When an O atom (neighbours Ga at 1.80 Å (which has 4 O), In at 2.16 Å (6 O), In at 2.18 Å (5 O); 2.98 Å from the defect) at an O vacancy (charge +2; the missing O was bonded to 2 In and 1 Ga; nearest metals In at 2.5 Å, In at 2.6 Å, Ga at 2.9 Å, Ga at 3.1 Å and In at 3.5 Å) in amorphous ternary oxide containing indium and gallium in a mole ratio of 3 to 1 is calculated with r²SCAN (remark: such values missed their lab check; a learned potential made the glass), the ¹⁷O quadrupolar coupling constant C_Q is 4.83 MHz and the asymmetry parameter of the nuclear quadrupole interaction is 0.67. When an O atom (bonded to 2 Ga and 1 Zn; 2.72 Å from the defect) at an O vacancy (charge 0; the missing O was bonded to 1 In, 2 Ga and 1 Zn; nearest metals Ga at 1.7 Å, Zn at 1.8 Å, In at 2.4 Å, Ga at 2.5 Å and Ga at 3.4 Å) in amorphous InGaZnO4 of low density (5.53 g/cm³) is calculated with r²SCAN (remark: such values missed their lab check; a learned potential made the glass), the ¹⁷O quadrupolar coupling constant C_Q is 5.81 MHz and the asymmetry parameter of the nuclear quadrupole interaction is 0.36. We ran r²SCAN on an O atom (bonded to 3 In; to 3 In and 1 Zn without the defect; 2.15 Å from the defect) at interstitial H (charge -1; as a hydroxyl; nearest metals Zn at 2.6 Å, In at 2.6 Å, Zn at 3.0 Å, In at 3.0 Å and In at 3.2 Å) in In-Ga-Zn oxide (amorphous, 5:1:3 metal atomic ratio) (remark: such values missed their lab check; a learned potential made the glass; it may ionize in a larger cell; metals trap two of the electrons, and in HSE06 such forms are almost never as stable as charge +1; includes a lasting rearrangement of the glass) and found that its ¹⁷O quadrupolar coupling constant C_Q is 3.50 MHz and its asymmetry parameter of the nuclear quadrupole interaction is 0.79. When an O atom (bonded to 4 In; 3.48 Å from the defect) at an O vacancy holding one H (charge +1; as H on metal; the missing O was bonded to 4 In; nearest metals In at 1.8 Å, In at 2.6 Å, In at 2.6 Å, In at 3.6 Å and In at 3.6 Å) in a-In₂O₃ is calculated with LAK on r²SCAN geometries (remark: such values missed their lab check; a learned potential made the glass; includes a lasting rearrangement of the glass), the ¹⁷O quadrupolar coupling constant C_Q is 2.41 MHz. When an O atom (bonded to 2 In and 2 Zn at 1.98 to 2.31 Å) in In-Ga-Zn oxide (amorphous, 2:1:1 metal atomic ratio) (quenched structure 4, no defects) is calculated with r²SCAN (remark: such values missed their lab check; a learned potential made the glass; the sign means little, as η is near 1), the ¹⁷O quadrupolar coupling constant C_Q is -1.33 MHz and the asymmetry parameter of the nuclear quadrupole interaction is 0.96. When an O atom (bonded to 1 In and 2 Ga; 2.45 Å from the defect) at an O vacancy holding one H (charge +1; as H on metal; the missing O was bonded to 2 In and 1 Ga; nearest metals Ga at 1.8 Å, In at 2.1 Å, In at 2.2 Å, Ga at 3.1 Å and Ga at 3.2 Å) in In-Ga-Zn oxide (amorphous, 1:3:2 metal atomic ratio) is calculated with LAK on r²SCAN geometries (remark: such values missed their lab check; a learned potential made the glass), the ¹⁷O quadrupolar coupling constant C_Q is 5.51 MHz. We ran r²SCAN on an O atom (bonded to 2 In and 2 Zn; to 1 In and 2 Zn without the defect; 3.00 Å from the defect) at interstitial H (charge -1; as H on metal; nearest metals Ga at 1.6 Å, Zn at 2.1 Å, In at 3.1 Å, Zn at 3.2 Å and In at 3.3 Å) in amorphous In-Ga-Zn oxide (In:Ga:Zn = 3:1:2) (remark: such values missed their lab check; a learned potential made the glass; usually not the lowest form at this charge; includes a lasting rearrangement of the glass) and found that its ¹⁷O quadrupolar coupling constant C_Q is 1.51 MHz and its asymmetry parameter of the nuclear quadrupole interaction is 0.31. When an O atom (bonded to 3 Ga and 1 Zn; 3.72 Å from the defect) at interstitial H (charge -1; as a hydroxyl; nearest metals Zn at 2.6 Å, Zn at 2.6 Å, Zn at 2.6 Å, Zn at 2.7 Å and Zn at 2.7 Å) in amorphous Ga-Zn oxide (Ga:Zn = 2:1) is calculated with LAK on r²SCAN geometries (remark: such values missed their lab check; a learned potential made the glass; metals trap two of the electrons, and in HSE06 such forms are almost never as stable as charge +1; includes a lasting rearrangement of the glass), the ¹⁷O quadrupolar coupling constant C_Q is -1.82 MHz. We ran LAK on r²SCAN geometries on an O atom (bonded to 2 In and 1 Ga; to 1 In, 1 Ga and 1 Zn without the defect; 2.48 Å from the defect) at interstitial H (charge -1; as H on metal; nearest metals Zn at 1.6 Å, In at 2.1 Å, Zn at 2.5 Å, Ga at 2.5 Å and Zn at 3.2 Å) in In-Ga-Zn oxide (amorphous, 2:1:2 metal atomic ratio) (remark: such values missed their lab check; a learned potential made the glass; usually not the lowest form at this charge; includes a lasting rearrangement of the glass) and found that its ¹⁷O quadrupolar coupling constant C_Q is -3.88 MHz. We ran r²SCAN on an O atom (bonded to 1 Ga and 3 Zn; 3.08 Å from the defect) at an O vacancy holding two H (charge +2; as one H on metal and a hydroxyl; the missing O was bonded to 1 Ga and 2 Zn; nearest metals Ga at 1.8 Å, Zn at 1.9 Å, Zn at 2.9 Å, Ga at 3.3 Å and Zn at 3.4 Å) in In-Ga-Zn oxide (amorphous, 1:1:4 metal atomic ratio) (remark: such values missed their lab check; a learned potential made the glass) and found that its ¹⁷O quadrupolar coupling constant C_Q is -2.92 MHz and its asymmetry parameter of the nuclear quadrupole interaction is 0.67. When an O atom (bonded to 2 Ga; 3.35 Å from the defect) at interstitial H (charge -1; as H on metal; nearest metals Ga at 1.6 Å, In at 2.4 Å, Zn at 2.9 Å, Ga at 2.9 Å and Ga at 3.0 Å) in In-Ga-Zn oxide (amorphous, 1:3:6 metal atomic ratio) is calculated with r²SCAN (remark: such values missed their lab check; a learned potential made the glass; usually not the lowest form at this charge; the sign means little, as η is near 1), the ¹⁷O quadrupolar coupling constant C_Q is 5.06 MHz and the asymmetry parameter of the nuclear quadrupole interaction is 0.97. When an O atom (bonded to 4 Zn; 3.40 Å from the defect) at an O vacancy (charge +2; the missing O was bonded to 4 Zn; nearest metals Zn at 2.1 Å, Zn at 2.5 Å, Zn at 2.6 Å, Zn at 2.7 Å and Zn at 3.7 Å) in amorphous ternary oxide containing indium and zinc in a mole ratio of 1 to 5 is calculated with HSE06 on r²SCAN geometries (remark: such values missed their lab check; a learned potential made the glass; includes a lasting rearrangement of the glass), the ¹⁷O quadrupolar coupling constant C_Q is -2.64 MHz. We ran LAK on r²SCAN geometries on an O atom (bonded to 2 In and 1 Ga; to 3 In and 1 Ga without the defect; 3.09 Å from the defect) at an O vacancy (charge +2; the missing O was bonded to 3 In and 1 Zn; nearest metals In at 2.4 Å, In at 2.6 Å, Zn at 2.6 Å, In at 2.7 Å and In at 3.3 Å) in amorphous In-Ga-Zn oxide (In:Ga:Zn = 4:1:1) (remark: such values missed their lab check; a learned potential made the glass; the sign means little, as η is near 1) and found that its ¹⁷O quadrupolar coupling constant C_Q is -2.68 MHz. We ran r²SCAN on an O atom (bonded to 2 In and 2 Zn; 3.99 Å from the defect) at interstitial H (charge -1; as H on metal; nearest metals In at 2.0 Å, In at 2.0 Å, Zn at 2.8 Å, In at 2.9 Å and In at 3.8 Å) in amorphous In-Zn oxide (In:Zn = 1:1) (remark: such values missed their lab check; a learned potential made the glass; usually not the lowest form at this charge) and found that its ¹⁷O quadrupolar coupling constant C_Q is 2.58 MHz and its asymmetry parameter of the nuclear quadrupole interaction is 0.37. We ran r²SCAN on an O atom (bonded to 1 Ga and 3 Zn; 2.72 Å from the defect) at an O vacancy (charge +2; the missing O was bonded to 2 In and 2 Zn; nearest metals Zn at 1.7 Å, In at 2.6 Å, Ga at 3.0 Å, Zn at 3.1 Å and Zn at 3.2 Å) in In-Ga-Zn oxide (amorphous, 1:1:2 metal atomic ratio) (remark: such values missed their lab check; a learned potential made the glass; includes a lasting rearrangement of the glass; the sign means little, as η is near 1) and found that its ¹⁷O quadrupolar coupling constant C_Q is -2.12 MHz and its asymmetry parameter of the nuclear quadrupole interaction is 0.90. We ran LAK on r²SCAN geometries on an O atom (bonded to 2 In and 1 Zn; to 2 In and 2 Zn without the defect; 2.37 Å from the defect) at an O vacancy (charge 0; the missing O was bonded to 1 In, 1 Ga and 2 Zn; nearest metals Zn at 1.7 Å, In at 1.7 Å, Ga at 2.0 Å, Zn at 2.4 Å and Zn at 3.5 Å) in In-Ga-Zn oxide (amorphous, 2:1:3 metal atomic ratio) (remark: such values missed their lab check; a learned potential made the glass; it may ionize in a larger cell; includes a lasting rearrangement of the glass) and found that its ¹⁷O quadrupolar coupling constant C_Q is 2.11 MHz.